HSE06 hybrid DFT gives W on Zn's site near the interface of amorphous Al2O3 on amorphous InGaZn4O7 (6.9 Å into the amorphous InGaZn4O7 from interface 1) (remark: one site in one model; shallow levels aren't counted) a stable charge across the gap of amorphous InGaZn4O7 of 4 e.